First-principles data

15R-SiC, +0.8% uniaxial strain along [11-20]
functional: DFT-PBEsol
calculated electronic band gap: 1.76 eV
lab value: unstrained SiC (15R, R3m): band gap 3.0 eV (indirect)

B2 CoTi
functional: r²SCAN+rVV10
net spin moment: 0.43 Bohr magnetons per atom